| compound | space group | functional | remark | E$_{mix}$ (ref. MgZr$_{2}$ and MgHf$_{2}$, both R$\bar{3}$m) [meV atom⁻¹] |
|---|---|---|---|---|
| monoclinic Mg$_{3}$Hf$_{5}$Zr | Cm | LDA | doubtful: it includes the strain energy of another functional's geometry | 1.481 |